First-principles data

Formula & Symmetry & Method & Result \\
\hline
ScIn$_{3}$S$_{6}$ & R3, No. 146 & r2SCAN+rVV10 & G 30 GPa; modulus of elasticity in tension 81 GPa \\
Zr$_{3}$Te & I-4, No. 82 & DFT-r2SCAN & formation energy per atom -0.58 eV/atom \\